DFT results

[DFT (PBEsol)] WMo (Cmmm, no. 65), (100)-oriented surface, 4.7 Å film: mean distance to the closest neighbouring atom = 2.644 angstrom, film thickness t from the outermost nuclear positions = 2.968 angstrom, shortest interatomic distance d_min = 2.630 angstrom
[DFT (PBE)] WPb2 (P6222), (0001) surface, 5.1 Å film: mean distance to the closest neighbouring atom = 2.801 angstrom, film thickness t from the outermost nuclear positions = 3.265 angstrom, shortest interatomic distance d_min = 2.801 angstrom
[DFT (PBE)] orthorhombic ZnSiN2 (Pna2_1, no. 33), (010)-oriented surface, 6.3 Å film: mean distance to the closest neighbouring atom = 1.770 angstrom, film thickness t from the outermost nuclear positions = 5.218 angstrom, shortest interatomic distance d_min = 1.665 angstrom
[DFT (PBE)] Ga3Al2As2Sb3 (R3m, no. 160), (11-20)-oriented surface, 4.3 Å film: mean distance to the closest neighbouring atom = 2.535 angstrom, film thickness t from the outermost nuclear positions = 2.934 angstrom, shortest interatomic distance d_min = 2.418 angstrom